First-principles data

compound, case, method, remark, "molecular E_ads, negative for exothermic adsorption [eV]"
bare TiSi2 (C54) (001), "bis(acetylacetonato)dioxomolybdenum adsorbed, in-plane cell area 1.57 nm²", RPBE//r2SCAN+rVV10, not checked against measurements; includes a rearrangement of the surface; the slab has a lower form, -1.50